DFT results

- LaRh2Zn2B (space group P4/mmm): DFT-r2SCAN L* 75, CIE a* 1, colour coordinate b* 1, CIELAB chroma C* 1
- SrRhIrGa2 (space group I-4m2): DFT-r2SCAN L* 76, CIE a* 6, colour coordinate b* 1, CIELAB chroma C* 6